DFT results

Crystal	Symmetry	Method	Formation energy per atom [eV/atom]
Sb₃AlSe₂S₂Te₂	Cm	PET-OMat-S+D3(BJ) (machine-learned potential)	-0.36
Mg₂PdO₄	Cmmm	r²SCAN	-2.01
ZrAuGa2	P4/mmm	PBEsol	-0.59
BaGa₃Si	I4mm	PET-MAD-S 1.6 (machine-learned potential)	-0.43
Li3TaS3Te	R3m	r²SCAN	-1.22
Mg₃Sc₄Al	P4/mmm	r²SCAN	-0.17
Hf₂VC₂	R3̄m	MS1	-0.58
Ti₂Sn₃C₅	R3m	PBEsol	0.39